We ran GGA-PBE on rhombohedral Ba4PdO6 [R-3c, no. 167] (+2.4% isotropic strain within the (10-10) plane) and found that its calculated E_gap is 1.24 eV.
We ran GGA-PBE on BaPbTiSnO6 [I-4m2] and found that its calculated E_gap is 2.77 eV.
When rhombohedral HTaS3 [R3m, no. 160] (under 2 GPa pressure) is calculated with r²SCAN, the calculated E_gap is 0.00 eV.
When GaAlAsSb [P3m1] (+0.8% uniaxial strain along [0001]) is calculated with HSE06@PBE, the calculated E_gap is 0.72 eV.